Computed values

- rutile TiO2 (space group P42/mnm), Ga on Ti's site next to interstitial H, charge -1, spin 1/2, about C1 symmetry, nucleus: Ti with 6 O at 1.86 to 2.05 Å, 2.88 Å from the atom with the most spin: DD-PBE0 on HSE06 geometries (remark: not checked against measurements) quadrupole coupling constant eQV_zz/h for titanium-47 21.3 MHz
- beta-Si3N4 (space group P63/m), Mg on Si's site next to Ti on Si's site, charge -1, spin 1/2, about C1 symmetry, nucleus: Ti with 4 N at 1.77 to 1.91 Å, part of the defect, 4.59 Å from the atom with the most spin: HSE06 hybrid DFT (remark: not checked against measurements) quadrupole coupling constant eQV_zz/h for titanium-47 -29.1 MHz, EFG asymmetry parameter η 0.37
- zircon-type HfSiO4, nearest-neighbor Ti_Hf–La_Hf pair, charge +1, spin 1, about C1 symmetry, nucleus: Ti with 7 O at 1.91 to 2.10 Å, part of the defect, 3.03 Å from the atom with the most spin: r2SCAN on HSE06 geometries (remark: not checked against measurements) quadrupole coupling constant eQV_zz/h for titanium-47 -15.0 MHz
- zinc-blende GaAs (space group F-43m, cubic), point defect Ti_Ga, charge -1, spin 1, about Td symmetry, nucleus: Ti with 4 As at 2.54 Å, part of the defect and with the most spin: r2SCAN on HSE06 geometries (remark: not checked against measurements) quadrupole coupling constant eQV_zz/h for titanium-47 0.00 MHz
- cubic MgO (space group Fm-3m, cubic), nearest-neighbor Ti_Mg–B_Mg pair, charge +1, spin 1, about C1 symmetry, nucleus: Ti with 6 O at 2.08 to 2.25 Å, part of the defect and with the most spin: PBEsol on HSE06 geometries (remark: not checked against measurements) quadrupole coupling constant eQV_zz/h for titanium-47 -18.7 MHz
- HfO2 (space group Pca21), Ti on Hf's site next to interstitial H, charge 0, spin 1/2, about C1 symmetry, nucleus: Ti with 7 O at 2.08 to 2.34 Å and 1 H at 2.30 Å, part of the defect and with the most spin: DD-PBE0 on HSE06 geometries (remark: not checked against measurements; the electron may be partly the host's own) quadrupole coupling constant eQV_zz/h for titanium-47 55.6 MHz
- bixbyite Y2O3, point defect Ti_Y, charge +2, spin 1/2, on the Y site with 6 O at a mean 2.28 Å, about C1 symmetry, nucleus: Ti with 5 O at 1.85 to 2.13 Å, part of the defect, 2.93 Å from the atom with the most spin: DD-PBE0 on HSE06 geometries (remark: not checked against measurements) quadrupole coupling constant eQV_zz/h for titanium-47 18.6 MHz
- monoclinic ZrO2 (space group P21/c), Hf on Zr's site next to Ti on Zr's site, charge -2, spin 1, about C1 symmetry, nucleus: Ti with 7 O at 2.15 to 2.34 Å, part of the defect and with the most spin: DD-PBE0 on HSE06 geometries (remark: not checked against measurements) quadrupole coupling constant eQV_zz/h for titanium-47 -19.9 MHz